DFT results

phonons at Γ and the response to a field (r2SCAN+rVV10) run on mercury(II) sulfide (C2/c), temperature: 900, bands: hse06, carriers: electrons, doping: 19 finished: static relative permittivity supplied to AMSET = 30.0, effective phonon energy for polar optical scattering = 14 meV
phonons at Γ and the response to a field (r2SCAN+U) run on Ag3Cu8AuO6 (C2/m), temperature: 600, bands: hse06, carriers: electrons, doping: 19 finished: static relative permittivity supplied to AMSET = 8.7, effective phonon energy for polar optical scattering = 20 meV
phonons at Γ and the response to a field (r2SCAN) run on CuHg2AlTe4 (I-42m), temperature: 600, bands: hse06, carriers: holes, doping: 19 finished: static relative permittivity supplied to AMSET = 17.7, effective phonon energy for polar optical scattering = 11 meV
phonons at Γ and the response to a field (r2SCAN) run on silicon sesquitelluride (C2/m), temperature: 900, bands: hse06, carriers: electrons, doping: 19 finished: static relative permittivity supplied to AMSET = 7.4, effective phonon energy for polar optical scattering = 29 meV
phonons at Γ and the response to a field (r2SCAN+rVV10) run on antimony monophosphide (Pnma), temperature: 600, bands: hse06, carriers: electrons, doping: 19 finished: static relative permittivity supplied to AMSET = 20.1, effective phonon energy for polar optical scattering = 34 meV
phonons at Γ and the response to a field (r2SCAN) run on Ag₂InGaTe₂Se₂ (P1) finished: static relative permittivity supplied to AMSET = 11.9, effective phonon energy for polar optical scattering = 22 meV
phonons at Γ and the response to a field (r2SCAN+rVV10) run on Sr2HgAs2 (Cmc21) finished: static relative permittivity supplied to AMSET = 19.4, effective phonon energy for polar optical scattering = 20 meV
phonons at Γ and the response to a field (r2SCAN+rVV10) run on Sr₂HfSe₄ (Pbam), temperature: 900, bands: hse06, carriers: electrons, doping: 19 finished: static relative permittivity supplied to AMSET = 50.8, effective phonon energy for polar optical scattering = 21 meV
phonons at Γ and the response to a field (r2SCAN) run on Ag₂MgGeTe₄ (Pmn2₁), temperature: 900, bands: hse06, carriers: holes, doping: 19 finished: static relative permittivity supplied to AMSET = 10.8, effective phonon energy for polar optical scattering = 23 meV
phonons at Γ and the response to a field (r2SCAN+rVV10) run on KGeSb (R-3m) finished: static relative permittivity supplied to AMSET = 11.6, effective phonon energy for polar optical scattering = 17 meV
phonons at Γ and the response to a field (r2SCAN+U) run on TlCuO (I-4m2), temperature: 900, bands: hse06, carriers: electrons, doping: 19 finished: static relative permittivity supplied to AMSET = 13.5, effective phonon energy for polar optical scattering = 22 meV
phonons at Γ and the response to a field (r2SCAN+rVV10) run on PbS2 (P2), temperature: 300, bands: hse06, carriers: holes, doping: 19 finished: static relative permittivity supplied to AMSET = 51.8, effective phonon energy for polar optical scattering = 24 meV
phonons at Γ and the response to a field (r2SCAN+rVV10) run on HgTe₆ (C2) finished: static relative permittivity supplied to AMSET = 37.9, effective phonon energy for polar optical scattering = 11 meV
phonons at Γ and the response to a field (r2SCAN+rVV10) run on Li₆SrBi₂Te (R3m), temperature: 600, bands: hse06, carriers: electrons, doping: 19 finished: static relative permittivity supplied to AMSET = 17.9, effective phonon energy for polar optical scattering = 25 meV
phonons at Γ and the response to a field (r2SCAN) run on monoclinic digallium trisulfide (Cc), temperature: 300, bands: hse06, carriers: electrons, doping: 19 finished: static relative permittivity supplied to AMSET = 9.3, effective phonon energy for polar optical scattering = 31 meV
phonons at Γ and the response to a field (r2SCAN+U) run on wulfenite (lead molybdenum oxide), temperature: 900, bands: hse06, carriers: electrons, doping: 19 finished: static relative permittivity supplied to AMSET = 28.4, effective phonon energy for polar optical scattering = 33 meV
phonons at Γ and the response to a field (r2SCAN+rVV10) run on InAlSb₂ (I-42d), temperature: 300, bands: hse06, carriers: holes, doping: 19 finished: static relative permittivity supplied to AMSET = 13.8, effective phonon energy for polar optical scattering = 24 meV
phonons at Γ and the response to a field (r2SCAN) run on AlSbTe (Pnma), temperature: 600, bands: hse06, carriers: electrons, doping: 19 finished: static relative permittivity supplied to AMSET = 11.3, effective phonon energy for polar optical scattering = 33 meV
phonons at Γ and the response to a field (r2SCAN+rVV10) run on AgIn5Te8 (P-42m) finished: static relative permittivity supplied to AMSET = 12.5, effective phonon energy for polar optical scattering = 16 meV
phonons at Γ and the response to a field (r2SCAN) run on Ca₃Zn₃Sb₄ (I-43d), temperature: 300, bands: hse06, carriers: electrons, doping: 19 finished: static relative permittivity supplied to AMSET = 31.9, effective phonon energy for polar optical scattering = 15 meV
phonons at Γ and the response to a field (r2SCAN+rVV10) run on SnGeSeS (R3m) finished: static relative permittivity supplied to AMSET = 23.5, effective phonon energy for polar optical scattering = 30 meV
phonons at Γ and the response to a field (r2SCAN+rVV10) run on BiSbTe₃ (P2₁/m), temperature: 600, bands: hse06, carriers: holes, doping: 19 finished: static relative permittivity supplied to AMSET = 89.9, effective phonon energy for polar optical scattering = 16 meV
phonons at Γ and the response to a field (r2SCAN) run on gallium monophosphide, temperature: 300, bands: hse06, carriers: holes, doping: 19 finished: static relative permittivity supplied to AMSET = 11.4, effective phonon energy for polar optical scattering = 49 meV
phonons at Γ and the response to a field (r2SCAN) run on Zn₁₃Sb₁₀ (C2), temperature: 600, bands: hse06, carriers: holes, doping: 19 finished: static relative permittivity supplied to AMSET = 38.3, effective phonon energy for polar optical scattering = 13 meV
phonons at Γ and the response to a field (r2SCAN+rVV10) run on AuAsTe (C2/c), temperature: 600, bands: hse06, carriers: holes, doping: 19 finished: static relative permittivity supplied to AMSET = 32.1, effective phonon energy for polar optical scattering = 15 meV
phonons at Γ and the response to a field (r2SCAN) run on Hg₂As₃P (P2₁2₁2₁), temperature: 600, bands: hse06, carriers: holes, doping: 19 finished: static relative permittivity supplied to AMSET = 21.3, effective phonon energy for polar optical scattering = 9 meV
phonons at Γ and the response to a field (r2SCAN+rVV10) run on HgInAlSe4 (I-4) finished: static relative permittivity supplied to AMSET = 12.0, effective phonon energy for polar optical scattering = 17 meV
phonons at Γ and the response to a field (r2SCAN) run on platinous iodide (Pnnm), temperature: 600, bands: hse06, carriers: electrons, doping: 19 finished: static relative permittivity supplied to AMSET = 6.3, effective phonon energy for polar optical scattering = 5 meV
phonons at Γ and the response to a field (r2SCAN+rVV10) run on Tl₄Si₂Te₅Se (C2) finished: static relative permittivity supplied to AMSET = 17.8, effective phonon energy for polar optical scattering = 10 meV
phonons at Γ and the response to a field (r2SCAN+rVV10) run on MgSn₄Te₅ (I4/m), temperature: 600, bands: hse06, carriers: holes, doping: 19 finished: static relative permittivity supplied to AMSET = 522.0, effective phonon energy for polar optical scattering = 16 meV
phonons at Γ and the response to a field (r2SCAN) run on HgGa4P4Se (R3m) finished: static relative permittivity supplied to AMSET = 14.0, effective phonon energy for polar optical scattering = 15 meV
phonons at Γ and the response to a field (r2SCAN) run on Sn₃GeTe₄ (R3m), temperature: 600, bands: hse06, carriers: electrons, doping: 19 finished: static relative permittivity supplied to AMSET = 158.6, effective phonon energy for polar optical scattering = 15 meV